Computed values

Formula; Space group; Method; Bulk modulus [GPa]
orthorhombic IrCoSi; Pnma; DFT (r2SCAN); 252